Computed values

Zn(acac)2 on the hydroxylated α-Al₂O₃(0001) surface with 15.3 bridging OH per square nanometre (coverage 0.73 × 10¹⁴ cm⁻², molecular state) was studied in r2SCAN+rVV10, where its adsorbate charge state from Bader charge analysis (net charge, electron gain negative) equals -0.03 e and its adsorption-induced vacuum level shift equals 0.30 eV.
an adlayer of CH3 on Si-terminated CoSi2(111) (1.12 nm² cell) was studied in rev-vdW-DF2 (remark: the surface itself rearranges; at best metastable in rev-vdW-DF2; a forced packing, past saturation; the thin slab's top layer has slid), where its work function at an adsorbate density of 11.7 nm⁻² equals 4.03 eV and its mean net charge per adsorbate from Bader analysis, coverage 11.7 per nm² equals -0.55 e.
Within B2GP-PLYP-D3(BJ)//ωB97X-D3(BJ), the gas-phase dissociative electron attachment e⁻ + TeOF4 → TeOF3⁻ + F (remark: not checked against measurements) is found to have a 0 K thermochemical threshold energy of -1.63 eV.
A Ga atom (bonded to 5 O at 1.88 to 2.03 Å) in amorphous In-Ga-Zn oxide (In:Ga:Zn = 1:4:1) (defect-free, quenched sample 1) was studied in HSE06 on r2SCAN geometries (remark: such values missed their lab check; a learned potential made the glass), where its ⁷¹Ga C_Q equals -13.8 MHz.
Within RPBE//r2SCAN+rVV10, the reaction H2 → H* + H* (dissociative adsorption) on pristine Pt(111) surface (1.07 nm² supercell) (remark: not checked against measurements; its electronic state is in doubt) is found to have an E_ads of the unreacted molecule (negative = bound) of 0.08 eV, an overall reaction energy, from the separated reactants to the product of -0.53 eV and a product energy referenced to the separated reactants, at the energetically preferred site found of -0.60 eV.
Within rev-vdW-DF2//r2SCAN+rVV10, the reaction O-H* + Ir(acac)3 → O-Ir(acac)2* + Hacac (Ir(acac)3 = tris(acetylacetonato)iridium) at a full inhibitor layer of (dimethylamino)trimethylsilane (bound by SiMe3(NMe2) + H* → SiC3H9* + C2H7N; 0.7 per nm²) on SiOCH model surface of methylated a-SiO₂ (2.8 Si-CH₃/nm², 1.4 OH/nm²) (surface cell area 1.45 nm²) (remark: not checked against measurements; one patch of a glass that a learned potential made; the slab may have a lower form) is found to have a saddle-point energy relative to the isolated reactants of 1.58 eV, a reaction energy from the separated reactants to the adsorbed products of 0.79 eV and an overall reaction energy, separated reactants to separated products of 2.36 eV.
a lone Ru ad-atom on Ir(110) was studied in transition-state theory on PBEsol (remark: the same calculation in r2SCAN+rVV10 missed its lab check on barriers; functionals disagree on its spin), where its hop frequency per pathway in the easiest direction at 25 °C equals 0.036 s⁻¹, its hop frequency per pathway in the easiest direction at 100 °C equals 18 s⁻¹, its hop frequency per pathway in the easiest direction at 250 °C equals 23000 s⁻¹ and its hop frequency per pathway in the easiest direction at 400 °C equals 1.2e+06 s⁻¹.
gaseous Ge(allyl)Me3 (name: (allyl)trimethylgermane) was studied in binary-encounter-Bethe (BEB) theory on Hartree-Fock orbitals with an ωB97M-V threshold (remark: not checked against measurements), where its ionization rate constant K_iz for Maxwellian electrons at T_e = 2 eV equals 5.1e-16 m³/s, its ionization rate constant K_iz for Maxwellian electrons at T_e = 3 eV equals 3.9e-15 m³/s, its ionization rate constant K_iz for Maxwellian electrons at T_e = 5 eV equals 2.5e-14 m³/s and its ionization rate constant K_iz for Maxwellian electrons at T_e = 10 eV equals 1.3e-13 m³/s.